Computed values

Task: estimate the ωB97M-V/SMD//B3LYP-D4 result for the aqueous cleavage of the Si-N bond of Si(NHSiH3)2F-NHSiH3 (a cluster model of silicon nitride) by water (helped by NH4⁺) (3 further explicit waters, etchant at 1 mol/L, associative path) (remark: this method missed its lab check).
Answer: Gibbs energy of the fifth intermediate relative to the separated reactants (adduct, 25 °C) 17.8 kJ/mol, Gibbs energy of the fourth transition state relative to the separated reactants (Si-N breaks, 25 °C) 24.3 kJ/mol and Gibbs energy of the product complex relative to the separated reactants (25 °C) -12.6 kJ/mol

Task: estimate the ωB97M-V/C-PCM//B3LYP-D4 result for H3PO4-assisted hydrolysis of the Si–N bond in the silicon nitride cluster model Si(NH2)3-NHSiF3 in aqueous solution (3 further explicit waters, etchant at 1 mol/L, associative path) (remark: this method missed its lab check).
Answer: Gibbs energy of the fifth intermediate relative to the separated reactants (adduct, 25 °C) 9.5 kJ/mol, Gibbs energy of the sixth transition state relative to the separated reactants (Si-N breaks, 25 °C) 21.8 kJ/mol and Gibbs energy of the product complex relative to the separated reactants (25 °C) -78.4 kJ/mol